Simulation summary

Compound  Symmetry  Case  Theory  Remark  Result
molybdenum  Im3̄m  pure shear stress on the (110) plane in the [001] direction  DFT-r2SCAN  -  normal strain εn across the shear plane at γ = 1.4% 0.0 %; normal strain εn across the shear plane at γ = 3.5% 0.1 %; normal strain εn across the shear plane at γ = 7% 0.5 %; normal strain εn across the shear plane at γ = 10.5% 1.1 %; normal strain εn across the shear plane at γ = 14% 1.9 %; normal strain εn across the shear plane at γ = 17.5% 3.0 %
Si3N4  P63/m  β-Si3N4-type structure, in biaxial tension in (11-20), equal strains in the plane, free along its normal  DFT-r2SCAN  -  out-of-plane strain at 0.8% biaxial strain -0.6 %; out-of-plane strain at 2% biaxial strain -1.4 %; out-of-plane strain at 4% biaxial strain -2.8 %; out-of-plane strain at 6% biaxial strain -4.2 %; out-of-plane strain at 8% biaxial strain -5.6 %; out-of-plane strain at 10% biaxial strain -7.0 %
germanium  Fd3̄m  pure shear stress on the (111) plane in the [11̄0] direction  DFT-r2SCAN  -  normal strain εn across the shear plane at γ = 21% 0.7 %; normal strain εn across the shear plane at γ = 24.5% 0.7 %; normal strain εn across the shear plane at γ = 28% 0.5 %; normal strain εn across the shear plane at γ = 31.5% 0.4 %
aluminium nitride  P6₃mc  ordered alloy with Sc substituting for 1 of 2 Al atoms, wurtzite-type, uncharged AlScN₂ cell with P3m1 symmetry, Sc ordered into full (0001) monolayers, shear plane (101̄0), shear direction [1̄21̄0], stress-free in all other components  DFT-r2SCAN  -  normal strain εn across the shear plane at γ = 1.4% 0.0 %; normal strain εn across the shear plane at γ = 3.5% 0.2 %; normal strain εn across the shear plane at γ = 7% 0.7 %; normal strain εn across the shear plane at γ = 10.5% 1.4 %; normal strain εn across the shear plane at γ = 14% 2.4 %; normal strain εn across the shear plane at γ = 16.5% 3.2 %
platinum  Fm3̄m  pure shear stress on the (001) plane in the [110] direction  DFT-r2SCAN  a lower, probably false magnetic state was set aside  normal strain εn across the shear plane at γ = 1.4% 0.1 %; normal strain εn across the shear plane at γ = 3.5% 0.5 %
carborundum  P6₃mc  4H, (112̄2)[112̄3̄] shear, all other stress components relaxed  DFT-r2SCAN  -  normal strain εn across the shear plane at γ = 21% 0.1 %; normal strain εn across the shear plane at γ = 24.5% 0.9 %; normal strain εn across the shear plane at γ = 28% 2.0 %; normal strain εn across the shear plane at γ = 29.8% 3.6 %; normal strain εn across the shear plane at γ = 31.5% 4.9 %; normal strain εn across the shear plane at γ = 33.2% 7.0 %
GaAs  F-43m  ordered alloy with Zn on 1 of 8 Ga sites, neutral Ga7ZnAs8 cell of symmetry F-43m, in shear on (111) along [11-2], other stresses relaxed  DFT-r2SCAN  -  normal strain εn across the shear plane at γ = 1.4% 0.0 %; normal strain εn across the shear plane at γ = 3.5% 0.0 %; normal strain εn across the shear plane at γ = 7% -0.1 %; normal strain εn across the shear plane at γ = 10.5% -0.1 %; normal strain εn across the shear plane at γ = 14% -0.2 %; normal strain εn across the shear plane at γ = 17.5% -0.2 %
tantalum mononitride  P6̄m2  WC structure, sheared on the (0001) plane in the [11̄00] direction, all other stresses zero  DFT-r2SCAN  -  normal strain εn across the shear plane at γ = 17.5% 1.3 %; normal strain εn across the shear plane at γ = 19.2% 1.4 %; normal strain εn across the shear plane at γ = 21% 1.5 %
tungsten silicide  I4/mmm  C11b-type structure, fully relaxed shear deformation in the (001)[100] system  DFT-r2SCAN  -  normal strain εn across the shear plane at γ = 21% 2.0 %
magnesia  Fm3̄m  pure shear stress on the (111) plane in the [1̄1̄2] direction  DFT-r2SCAN  past the first instability in r2SCAN  normal strain εn across the shear plane at γ = 17.5% 2.3 %; normal strain εn across the shear plane at γ = 21% 3.2 %; normal strain εn across the shear plane at γ = 24.5% 4.1 %; normal strain εn across the shear plane at γ = 28% 5.0 %; normal strain εn across the shear plane at γ = 31.5% 5.9 %; normal strain εn across the shear plane at γ = 35% 6.8 %
aluminium  Fm3̄m  (111)[112̄] shear test under a steady hydrostatic tensile preload of 2 GPa, otherwise free to deform, stress and strain zeroed after preloading  DFT-r2SCAN  -  normal strain εn across the shear plane at γ = 1.4% 0.0 %; normal strain εn across the shear plane at γ = 3.5% 0.1 %; normal strain εn across the shear plane at γ = 7% 0.5 %; normal strain εn across the shear plane at γ = 10.5% 1.0 %; normal strain εn across the shear plane at γ = 14% 1.7 %
wolfram  Im3̄m  pure shear stress on the (123) plane in the [1̄1̄1] direction  DFT-r2SCAN  -  normal strain εn across the shear plane at γ = 19.2% 2.1 %; normal strain εn across the shear plane at γ = 21% 2.4 %